Calculated properties

TiV₂B₄ in Immm
functional: DFT (r2SCAN)
energy of formation: -0.98 eV/atom